Relaxed structures from a DFT study of interstitial H near the interface of pseudomorphic Al0.25Ga0.75As on GaAs(001)

They can include metastable forms and reference structures, such as a clean host or a free molecule. Learned potentials proposed many of the starting structures, and made any amorphous part.

A periodic cell (Al12As96Ga84H, charge -1), relaxed in r2SCAN:
193
Lattice="11.3359 0 0 0 11.3359 0 0 0 34.0223" pbc="T T T"
As 1.413 1.414 0.699
As 7.081 1.414 0.699
As 4.252 4.253 0.698
As 9.919 4.253 0.699
As 1.413 7.082 0.698
As 7.081 7.082 0.699
As 4.252 9.921 0.699
As 9.92 9.921 0.698
Ga 5.665 2.833 2.118
Ga 11.333 2.833 2.118
Ga 2.832 5.667 2.118
Ga 8.499 5.666 2.118
Ga 5.665 8.5 2.118
Ga 11.334 8.501 2.118
Ga 2.831 11.334 2.118
Ga 8.5 11.335 2.117
As 4.249 1.415 3.534
As 9.916 1.415 3.534
As 7.081 4.249 3.534
As 1.414 4.25 3.533
As 4.249 7.082 3.534
As 9.917 7.083 3.534
As 1.414 9.918 3.534
As 7.082 9.918 3.533
Ga 2.83 2.832 4.951
Ga 8.498 2.831 4.952
Ga 5.664 5.665 4.953
Ga 11.333 5.666 4.952
Ga 2.831 8.499 4.952
Ga 8.499 8.5 4.952
Ga 5.665 11.333 4.952
Ga 11.332 11.334 4.953
As 1.413 1.416 6.364
As 7.081 1.413 6.367
As 4.247 4.248 6.367
As 9.915 4.248 6.365
As 1.414 7.082 6.367
As 7.081 7.082 6.365
As 4.249 9.915 6.364
As 9.915 9.916 6.367
Ga 5.663 2.83 7.787
Ga 11.331 2.831 7.787
Ga 2.829 5.664 7.789
Ga 8.497 5.664 7.785
Ga 5.664 8.498 7.787
Ga 11.332 8.499 7.788
Ga 2.83 11.333 7.781
Ga 8.497 11.332 7.789
As 4.244 1.411 9.197
As 9.914 1.414 9.199
As 1.411 4.247 9.201
As 7.08 4.247 9.197
As 4.247 7.081 9.199
As 9.914 7.08 9.197
As 1.416 9.918 9.195
As 7.08 9.914 9.201
Ga 2.827 2.826 10.621
Ga 8.495 2.83 10.622
Ga 5.663 5.662 10.622
Ga 11.328 5.665 10.623
Ga 2.83 8.501 10.619
Ga 8.498 8.495 10.624
Ga 5.659 11.33 10.621
Ga 11.334 11.333 10.619
As 1.408 1.414 12.036
As 7.075 1.412 12.027
As 4.246 4.242 12.027
As 9.911 4.247 12.034
As 1.41 7.088 12.027
As 7.08 7.077 12.035
As 4.247 9.911 12.036
As 9.921 9.913 12.026
Ga 2.823 5.662 13.44
Ga 8.496 11.326 13.439
Ga 5.653 2.82 13.457
Ga 11.333 2.84 13.463
Ga 8.493 5.659 13.463
Ga 5.673 8.5 13.463
Ga 11.333 8.5 13.461
Ga 2.829 11.332 13.455
As 4.24 1.407 14.866
As 9.899 1.414 14.851
As 7.073 4.238 14.872
As 1.42 4.259 14.862
As 4.245 7.066 14.851
As 9.913 7.08 14.871
As 1.413 9.914 14.877
As 7.094 9.921 14.861
Ga 2.82 2.815 16.311
Ga 8.492 2.82 16.299
Ga -0.001 5.664 16.289
Ga 5.654 5.659 16.295
Ga 2.82 8.459 16.284
Ga 8.497 8.5 16.292
Ga 5.65 11.321 16.305
Ga 11.292 11.322 16.279
As 7.083 1.406 17.713
As 1.305 1.456 17.666
As 4.241 4.254 17.713
As 9.904 4.259 17.703
As 1.391 7.084 17.72
As 7.089 7.067 17.704
As 4.293 9.812 17.666
As 9.919 9.898 17.718
H 4.169 1.339 17.753
Ga 3.225 0.393 18.726
Ga 5.657 2.825 19.139
Ga 11.29 2.84 19.137
Ga 2.831 5.676 19.12
Ga 8.517 5.683 19.129
Ga 5.672 8.455 19.137
Ga 8.507 11.333 19.119
Ga 0.062 8.569 19.183
As 1.554 10.055 20.419
As 1.411 4.246 20.541
As 7.1 4.265 20.541
As 9.938 7.109 20.536
As 7.08 9.912 20.54
As 9.91 1.403 20.565
As 4.285 1.461 20.646
As 4.231 7.082 20.567
Al 0.001 5.676 21.95
Ga 2.775 8.562 21.907
Al 0.054 11.285 21.896
Ga 2.815 2.847 21.997
Ga 8.498 2.837 21.964
Al 5.67 5.667 21.953
Ga 8.509 8.505 21.96
Al 5.677 11.322 21.983
As 1.394 1.402 23.378
As 7.091 1.413 23.391
As 4.254 4.267 23.392
As 9.926 4.256 23.377
As 1.421 7.095 23.364
As 7.082 7.085 23.377
As 4.244 9.906 23.377
As 9.937 9.932 23.363
Ga 2.836 0.001 24.784
Ga 8.52 0.001 24.79
Ga 5.665 2.833 24.795
Ga 11.335 2.831 24.792
Ga 2.833 5.688 24.791
Ga 8.503 5.67 24.788
Ga -0.001 8.501 24.779
Ga 5.664 8.502 24.791
As 4.247 1.417 26.218
As 9.921 1.421 26.225
As 1.419 4.255 26.211
As 7.086 4.252 26.216
As 4.251 7.091 26.225
As 9.919 7.088 26.213
As 1.417 9.918 26.212
As 7.09 9.92 26.211
Al 0.004 -0.001 27.624
Al 5.67 0 27.62
Ga 2.832 2.838 27.629
Ga 8.501 2.836 27.634
Al 0 5.669 27.62
Al 5.668 5.668 27.625
Ga 2.832 8.508 27.633
Ga 8.502 8.503 27.629
As 1.415 1.415 29.049
As 7.08 1.414 29.05
As 4.254 4.255 29.05
As 9.923 4.257 29.049
As 1.412 7.082 29.048
As 7.082 7.083 29.049
As 4.255 9.926 29.049
As 9.923 9.923 29.048
Ga 2.835 0.002 30.465
Ga 8.502 0 30.464
Ga -0.001 2.834 30.464
Ga 5.666 2.834 30.466
Ga 2.833 5.669 30.464
Ga 8.502 5.669 30.465
Ga 5.667 8.502 30.464
Ga 11.335 8.502 30.465
As 4.25 1.418 31.89
As 9.917 1.418 31.887
As 1.417 4.251 31.887
As 7.085 4.251 31.887
As 4.249 7.086 31.887
As 9.917 7.086 31.889
As 1.417 9.919 31.887
As 7.085 9.918 31.887
Al 5.667 -0.001 33.3
Al 11.335 -0.001 33.298
Ga 2.832 2.834 33.307
Ga 8.5 2.834 33.305
Al 5.666 5.668 33.298
Al 11.334 5.667 33.299
Ga 2.832 8.502 33.305
Ga 8.5 8.502 33.306

A periodic cell (Al12As96Ga84H, charge -1), relaxed in r2SCAN:
193
Lattice="11.3359 0 0 0 11.3359 0 0 0 34.0223" pbc="T T T"
As 1.41 1.417 0.696
As 7.079 1.417 0.696
As 4.25 4.257 0.696
As 9.918 4.256 0.696
As 1.41 7.085 0.697
As 7.078 7.085 0.696
As 4.25 9.924 0.696
As 9.918 9.925 0.696
Ga 2.83 0.002 2.117
Ga 8.498 0.003 2.118
Ga 5.664 2.837 2.117
Ga 11.332 2.837 2.118
Ga 2.83 5.67 2.118
Ga 8.498 5.67 2.118
Ga 5.664 8.505 2.118
Ga 11.332 8.505 2.118
As 4.248 1.418 3.53
As 9.916 1.419 3.532
As 1.413 4.254 3.533
As 7.081 4.254 3.532
As 4.248 7.087 3.532
As 9.916 7.087 3.531
As 1.413 9.922 3.532
As 7.081 9.921 3.532
Ga 5.664 0.002 4.952
Ga 11.333 0.003 4.952
Ga 2.832 2.835 4.95
Ga 8.499 2.837 4.952
Ga 5.664 5.67 4.952
Ga 11.332 5.671 4.953
Ga 2.83 8.504 4.952
Ga 8.499 8.504 4.951
As 1.415 1.419 6.363
As 7.081 1.419 6.363
As 4.248 4.251 6.363
As 9.915 4.254 6.365
As 1.413 7.087 6.365
As 7.082 7.086 6.363
As 4.247 9.921 6.363
As 9.916 9.921 6.363
Ga 2.83 0 7.787
Ga 8.498 0.002 7.785
Ga 0.001 2.839 7.785
Ga 5.666 2.837 7.787
Ga 2.828 5.665 7.785
Ga 8.497 5.67 7.788
Ga 5.665 8.504 7.785
Ga 11.333 8.506 7.788
As 4.247 1.42 9.195
As 9.92 1.419 9.189
As 1.413 4.253 9.202
As 7.083 4.251 9.201
As 4.248 7.082 9.189
As 9.915 7.087 9.197
As 1.415 9.92 9.201
As 7.083 9.919 9.196
Ga 5.664 0.003 10.616
Ga 11.335 0.009 10.621
Ga 2.833 2.833 10.626
Ga 8.514 2.837 10.618
Ga 5.657 5.668 10.621
Ga 11.329 5.673 10.628
Ga 2.829 8.488 10.618
Ga 8.5 8.503 10.622
As 1.396 1.435 12.034
As 7.093 1.419 12.015
As 9.924 4.249 12.038
As 4.232 4.27 12.034
As 1.417 7.079 12.039
As 7.079 7.084 12.029
As 4.248 9.909 12.016
As 9.918 9.924 12.028
Ga 5.675 2.851 13.415
Ga 8.502 5.668 13.45
Ga 11.334 8.501 13.45
Ga 2.816 11.328 13.416
Ga 8.498 0 13.453
Ga 0.052 2.906 13.504
Ga 2.761 5.614 13.505
Ga 5.667 8.504 13.453
As 4.294 1.373 14.765
As 9.919 1.435 14.839
As 4.232 7.083 14.839
As 7.082 4.25 14.864
As 9.932 7.07 14.864
As 1.417 9.921 14.864
As 7.102 9.901 14.869
As 1.539 4.127 14.993
Ga 0.053 5.613 16.214
Ga 5.661 0.005 16.268
Ga 8.509 2.83 16.287
Ga 5.669 5.701 16.26
Ga 2.837 8.493 16.287
Ga 8.517 8.486 16.277
Ga 11.302 11.333 16.26
Ga 3.249 2.418 16.699
H 4.206 1.46 17.646
As 1.31 1.385 17.738
As 7.086 1.421 17.693
As 9.916 4.279 17.684
As 4.282 4.356 17.738
As 1.387 7.087 17.684
As 7.086 7.092 17.699
As 4.246 9.917 17.693
As 9.911 9.916 17.699
Ga 2.822 0.019 19.098
Ga 8.499 0.011 19.105
Ga 5.649 2.845 19.099
Ga 11.29 2.856 19.12
Ga 2.811 5.713 19.12
Ga 8.493 5.668 19.114
Ga -0.001 8.51 19.114
Ga 5.656 8.504 19.105
As 4.239 1.427 20.546
As 7.093 4.244 20.548
As 1.412 4.255 20.532
As 9.911 7.092 20.534
As 1.423 9.911 20.548
As 7.077 9.926 20.531
As 9.903 1.422 20.553
As 4.245 7.099 20.553
Al 5.657 0.01 21.945
Al 5.671 5.667 21.942
Al 11.331 5.672 21.942
Ga 8.494 8.509 21.949
Al 0 11.332 21.942
Ga 2.829 2.838 21.958
Ga 8.497 2.842 21.97
Ga 2.826 8.506 21.97
As 1.404 1.417 23.374
As 7.073 1.416 23.379
As 4.25 4.263 23.374
As 9.925 4.26 23.38
As 1.407 7.079 23.38
As 7.076 7.088 23.372
As 4.251 9.93 23.379
As 9.915 9.927 23.372
Ga 2.829 0.008 24.788
Ga 8.496 0.003 24.789
Ga 5.659 2.838 24.788
Ga 11.333 2.838 24.792
Ga 2.83 5.67 24.792
Ga 8.498 5.674 24.787
Ga 5.664 8.507 24.789
Ga 11.329 8.505 24.786
As 4.244 1.423 26.216
As 9.912 1.422 26.215
As 1.416 4.252 26.218
As 7.081 4.255 26.211
As 4.245 7.091 26.215
As 9.913 7.09 26.215
As 1.412 9.922 26.211
As 7.082 9.921 26.216
Al 5.663 0.004 27.622
Al 11.331 0.003 27.621
Ga 2.83 2.837 27.636
Ga 8.496 2.839 27.63
Al 5.664 5.672 27.621
Al 11.331 5.672 27.622
Ga 2.828 8.507 27.63
Ga 8.497 8.506 27.633
As 1.408 1.415 29.048
As 7.076 1.417 29.047
As 4.252 4.259 29.048
As 9.918 4.258 29.046
As 1.409 7.085 29.047
As 7.077 7.084 29.048
As 4.25 9.927 29.047
As 9.919 9.926 29.047
Ga 2.829 0.003 30.465
Ga 8.497 0.004 30.464
Ga 5.664 2.838 30.465
Ga 11.331 2.837 30.464
Ga 2.829 5.672 30.464
Ga 8.498 5.671 30.465
Ga 5.663 8.506 30.464
Ga 11.332 8.505 30.465
As 4.246 1.421 31.886
As 9.914 1.421 31.886
As 1.413 4.253 31.885
As 7.082 4.253 31.886
As 4.246 7.089 31.885
As 9.914 7.089 31.886
As 1.413 9.921 31.886
As 7.081 9.921 31.885
Al 5.664 0.003 33.298
Al 11.332 0.003 33.298
Ga 2.83 2.837 33.306
Ga 8.498 2.837 33.306
Al 5.664 5.671 33.298
Al 11.332 5.671 33.298
Ga 2.83 8.505 33.306
Ga 8.498 8.505 33.306

A periodic cell (Al12As96Ga84H, net moment 1 μB), relaxed in r2SCAN:
193
Lattice="11.3359 0 0 0 11.3359 0 0 0 34.0223" pbc="T T T"
As 1.416 1.414 0.699
As 7.084 1.414 0.699
As 4.255 4.253 0.699
As 9.923 4.253 0.7
As 1.416 7.082 0.699
As 7.083 7.082 0.699
As 4.255 9.921 0.7
As 9.922 9.921 0.699
Ga 2.835 -0.001 2.118
Ga 8.503 -0.001 2.118
Ga 0.001 2.833 2.118
Ga 5.669 2.834 2.117
Ga 2.835 5.667 2.118
Ga 8.503 5.667 2.118
Ga 0.001 8.501 2.117
Ga 5.669 8.501 2.118
As 4.253 1.416 3.532
As 9.921 1.415 3.533
As 1.419 4.25 3.533
As 7.086 4.25 3.533
As 4.253 7.083 3.533
As 9.921 7.084 3.533
As 1.417 9.918 3.532
As 7.087 9.919 3.533
Ga 5.67 0 4.948
Ga 2.836 2.833 4.948
Ga 8.503 2.833 4.947
Ga 0.002 5.667 4.948
Ga 5.67 5.666 4.949
Ga 2.834 8.5 4.947
Ga 8.504 8.501 4.948
Ga 0.002 11.334 4.949
As 1.42 1.414 6.364
As 7.087 1.416 6.364
As 4.253 4.249 6.365
As 9.921 4.25 6.362
As 1.419 7.083 6.364
As 7.087 7.083 6.363
As 4.252 9.919 6.359
As 9.921 9.917 6.365
Ga 0.002 2.832 7.776
Ga 5.671 2.832 7.782
Ga 2.836 5.665 7.78
Ga 8.505 5.666 7.779
Ga 0.002 8.5 7.782
Ga 5.668 8.503 7.774
Ga 2.837 11.333 7.779
Ga 8.505 11.334 7.78
As 4.255 1.412 9.196
As 9.924 1.416 9.194
As 1.419 4.246 9.194
As 7.089 4.249 9.196
As 4.253 7.087 9.191
As 9.921 7.081 9.196
As 1.422 9.916 9.196
As 7.083 9.917 9.191
Ga 0.007 0 10.61
Ga 2.835 2.827 10.61
Ga 8.508 2.832 10.611
Ga 0.003 5.662 10.611
Ga 5.672 5.673 10.604
Ga 2.837 8.497 10.614
Ga 8.497 8.498 10.605
Ga 5.673 11.333 10.614
As 1.423 1.411 12.034
As 7.091 1.417 12.027
As 9.923 4.247 12.031
As 4.252 4.257 12.011
As 1.417 7.079 12.027
As 7.088 7.082 12.03
As 4.254 9.916 12.03
As 9.914 9.919 12.011
Ga 8.516 0.001 13.439
Ga 0.005 2.829 13.448
Ga 5.67 2.849 13.424
Ga 2.833 5.654 13.439
Ga 8.505 5.665 13.447
Ga 5.67 8.5 13.446
Ga 11.321 8.5 13.424
Ga 2.841 11.329 13.456
As 4.273 1.435 14.842
As 1.4 9.896 14.842
As 9.929 1.41 14.869
As 1.424 4.24 14.869
As 7.092 4.242 14.86
As 4.265 7.057 14.854
As 9.926 7.079 14.86
As 7.114 9.904 14.854
Ga 5.745 0.043 16.234
Ga 2.791 8.424 16.238
Ga 2.844 2.82 16.29
Ga 8.514 2.835 16.282
Ga 5.681 5.652 16.284
Ga 11.335 5.656 16.278
Ga 8.518 8.49 16.288
Ga 0.015 11.326 16.286
H 3.126 11.041 16.642
As 4.082 10.091 17.534
As 1.4 1.43 17.719
As 7.106 1.424 17.715
As 4.253 4.25 17.704
As 9.911 4.262 17.704
As 1.406 7.06 17.714
As 7.082 7.085 17.697
As 9.924 9.92 17.704
Ga 5.668 2.837 19.121
Ga 11.32 2.85 19.118
Ga 2.836 5.658 19.133
Ga 8.495 5.675 19.122
Ga 5.662 8.51 19.11
Ga 11.333 8.501 19.121
Ga 8.512 11.334 19.133
Ga 2.786 0.048 19.208
As 9.918 1.426 20.549
As 1.413 4.248 20.549
As 7.084 4.253 20.544
As 4.243 7.091 20.543
As 9.913 7.09 20.544
As 7.084 9.921 20.543
As 4.262 1.436 20.571
As 1.402 9.903 20.572
Al 11.326 0.005 21.97
Ga 2.831 2.847 21.984
Ga 8.498 2.837 21.97
Al 5.664 5.673 21.953
Al 11.333 5.672 21.957
Ga 2.835 8.494 21.982
Ga 8.5 8.506 21.97
Al 5.675 11.334 21.967
As 1.412 1.415 23.385
As 7.081 1.417 23.386
As 4.256 4.264 23.388
As 9.921 4.258 23.38
As 1.408 7.079 23.387
As 7.078 7.083 23.378
As 4.255 9.924 23.384
As 9.918 9.926 23.389
Ga 2.833 0.001 24.804
Ga 8.499 0.003 24.807
Ga 5.666 2.836 24.803
Ga 11.334 2.837 24.801
Ga 2.832 5.671 24.807
Ga 8.5 5.67 24.799
Ga -0.001 8.505 24.804
Ga 5.668 8.503 24.802
As 4.249 1.42 26.222
As 9.918 1.421 26.222
As 1.417 4.25 26.222
As 7.086 4.252 26.22
As 4.249 7.09 26.222
As 9.915 7.088 26.22
As 1.419 9.919 26.223
As 7.084 9.918 26.222
Al 0 0.002 27.632
Al 5.667 0.001 27.633
Ga 2.833 2.835 27.643
Ga 8.501 2.837 27.643
Al 5.668 5.67 27.631
Al 11.334 5.67 27.631
Ga 2.834 8.504 27.645
Ga 8.501 8.503 27.643
As 1.413 1.414 29.054
As 7.081 1.414 29.052
As 4.255 4.256 29.052
As 9.923 4.257 29.053
As 1.413 7.082 29.052
As 7.081 7.082 29.053
As 4.255 9.925 29.055
As 9.923 9.924 29.052
Ga 2.834 0.001 30.473
Ga 8.502 0.001 30.471
Ga 0 2.835 30.472
Ga 5.668 2.835 30.471
Ga 2.834 5.669 30.471
Ga 8.502 5.669 30.472
Ga 0 8.503 30.471
Ga 5.668 8.503 30.472
As 4.251 1.418 31.89
As 9.918 1.418 31.89
As 1.418 4.25 31.89
As 7.086 4.25 31.89
As 4.25 7.086 31.89
As 9.919 7.086 31.89
As 1.418 9.918 31.89
As 7.087 9.919 31.89
Al 0.001 0 33.302
Al 5.669 0 33.302
Ga 2.835 2.834 33.31
Ga 8.503 2.834 33.31
Al 0.001 5.668 33.302
Al 5.669 5.668 33.302
Ga 2.835 8.502 33.31
Ga 8.502 8.502 33.309

A periodic cell (Al12As96Ga84H, net moment 1 μB), relaxed in r2SCAN:
193
Lattice="11.3359 0 0 0 11.3359 0 0 0 34.0223" pbc="T T T"
As 1.415 1.413 0.699
As 7.083 1.413 0.699
As 4.254 4.252 0.699
As 9.922 4.252 0.7
As 1.415 7.081 0.7
As 7.083 7.081 0.699
As 4.254 9.92 0.699
As 9.922 9.92 0.699
Ga 0.001 2.832 2.119
Ga 5.669 2.832 2.118
Ga 2.835 5.666 2.119
Ga 8.503 5.666 2.118
Ga 0.001 8.5 2.118
Ga 5.669 8.5 2.119
Ga 2.835 11.334 2.118
Ga 8.503 11.334 2.119
As 4.253 1.413 3.533
As 9.921 1.414 3.535
As 1.419 4.248 3.535
As 7.086 4.249 3.534
As 4.253 7.082 3.535
As 9.921 7.082 3.534
As 1.418 9.917 3.534
As 7.086 9.916 3.535
Ga 8.504 2.831 4.95
Ga 2.836 8.499 4.95
Ga 2.837 2.829 4.95
Ga 0.002 5.665 4.951
Ga 5.67 5.665 4.951
Ga 8.504 8.498 4.95
Ga 0.002 11.332 4.951
Ga 5.67 11.333 4.95
As 1.421 1.412 6.367
As 7.088 1.413 6.366
As 4.255 4.246 6.367
As 9.922 4.247 6.366
As 1.42 7.081 6.366
As 7.089 7.081 6.367
As 4.253 9.915 6.366
As 9.922 9.914 6.367
Ga 0.005 2.83 7.781
Ga 5.673 2.83 7.785
Ga 2.837 5.662 7.781
Ga 8.506 5.664 7.784
Ga 0.003 8.497 7.784
Ga 5.671 8.498 7.781
Ga 2.836 11.329 7.785
Ga 8.504 11.332 7.781
As 4.253 1.413 9.197
As 9.925 1.411 9.195
As 1.42 4.247 9.2
As 7.093 4.245 9.203
As 4.256 7.078 9.195
As 9.923 7.079 9.202
As 1.422 9.909 9.203
As 7.089 9.914 9.198
Ga 2.838 2.829 10.615
Ga 8.517 2.829 10.617
Ga 0.005 5.662 10.62
Ga 5.673 5.666 10.613
Ga 2.837 8.485 10.617
Ga 8.506 8.497 10.616
Ga 0.001 11.329 10.613
Ga 5.67 11.332 10.611
As 1.414 1.414 12.027
As 7.096 1.409 12.023
As 9.932 4.244 12.043
As 4.253 4.253 12.027
As 1.423 7.07 12.043
As 7.09 7.079 12.033
As 4.257 9.907 12.023
As 9.924 9.912 12.033
Ga 5.686 2.843 13.425
Ga 5.675 8.499 13.447
Ga 2.824 11.318 13.426
Ga 8.504 11.327 13.447
Ga 0.019 2.832 13.467
Ga 2.835 5.646 13.469
Ga 8.509 5.664 13.451
Ga 0.003 8.493 13.451
As 4.274 1.394 14.806
As 9.912 1.417 14.861
As 1.459 4.207 14.909
As 7.086 4.251 14.867
As 4.249 7.091 14.862
As 9.933 7.07 14.87
As 1.416 9.916 14.866
As 7.097 9.905 14.867
Ga 8.5 2.833 16.289
Ga 0.018 5.649 16.285
Ga 5.679 5.691 16.272
Ga 2.834 8.503 16.289
Ga 8.512 8.491 16.285
Ga 5.669 11.334 16.269
Ga 11.312 11.323 16.27
Ga 2.913 2.753 16.372
H 3.985 1.674 17.387
As 1.348 1.401 17.724
As 7.072 1.422 17.697
As 4.266 4.317 17.723
As 9.909 4.261 17.704
As 1.406 7.094 17.703
As 7.084 7.094 17.708
As 4.245 9.931 17.697
As 9.909 9.919 17.708
Ga 2.817 0.009 19.117
Ga 8.489 0.008 19.117
Ga 5.659 2.85 19.117
Ga 11.303 2.849 19.137
Ga 2.818 5.698 19.136
Ga 8.494 5.674 19.126
Ga 5.658 8.513 19.117
Ga 11.329 8.508 19.126
As 4.239 1.428 20.536
As 1.413 4.255 20.542
As 7.086 4.251 20.548
As 9.912 7.091 20.544
As 1.416 9.916 20.548
As 7.079 9.923 20.54
As 9.902 1.418 20.551
As 4.248 7.101 20.551
Al 5.658 0.009 21.949
Al 11.331 0.001 21.954
Ga 2.829 2.838 21.966
Ga 8.494 2.838 21.976
Al 5.666 5.672 21.955
Al 11.331 5.672 21.955
Ga 2.828 8.508 21.975
Ga 8.495 8.508 21.965
As 1.407 1.417 23.376
As 7.071 1.415 23.379
As 4.25 4.26 23.376
As 9.92 4.259 23.38
As 1.408 7.083 23.38
As 7.077 7.086 23.378
As 4.252 9.931 23.379
As 9.917 9.927 23.378
Ga 2.829 0.006 24.798
Ga 8.496 0.003 24.797
Ga 5.661 2.838 24.798
Ga 11.332 2.837 24.798
Ga 2.829 5.67 24.799
Ga 8.498 5.672 24.797
Ga 5.664 8.507 24.797
Ga 11.33 8.505 24.797
As 4.245 1.422 26.218
As 9.913 1.421 26.216
As 1.416 4.251 26.218
As 7.082 4.253 26.215
As 4.246 7.09 26.216
As 9.914 7.089 26.217
As 1.414 9.921 26.216
As 7.083 9.92 26.218
Al 5.664 0.003 27.628
Al 11.332 0.002 27.627
Ga 2.83 2.836 27.641
Ga 8.498 2.837 27.638
Al 5.665 5.671 27.627
Al 11.333 5.67 27.628
Ga 2.83 8.505 27.638
Ga 8.499 8.504 27.64
As 7.079 1.415 29.05
As 9.92 4.256 29.049
As 1.411 7.082 29.049
As 4.252 9.924 29.049
As 9.921 9.924 29.05
As 1.41 1.414 29.05
As 4.253 4.257 29.05
As 7.078 7.082 29.05
Ga 2.832 0.001 30.469
Ga 8.5 0.001 30.469
Ga 5.666 2.835 30.469
Ga 11.333 2.835 30.469
Ga 2.832 5.669 30.469
Ga 8.5 5.669 30.469
Ga 5.666 8.503 30.469
Ga 11.334 8.503 30.469
As 4.249 1.418 31.888
As 9.917 1.418 31.888
As 7.085 4.25 31.889
As 1.417 4.25 31.888
As 4.249 7.086 31.888
As 9.917 7.085 31.888
As 1.417 9.918 31.889
As 7.085 9.918 31.888
Al -0.001 0 33.301
Al 5.667 0 33.301
Ga 2.833 2.834 33.308
Ga 8.502 2.833 33.309
Al -0.001 5.668 33.301
Al 5.667 5.668 33.301
Ga 2.833 8.501 33.309
Ga 8.501 8.502 33.308
